Calculated properties

Crystal & Symmetry & Functional & Remark & Total-energy difference E − E_P6/mmm [meV atom⁻¹] \\
\hline
Sn1 V1 & P2$_{1}$3 & HSE06 hybrid DFT & doubtful: it includes the strain energy of another functional's geometry & 252.6 \\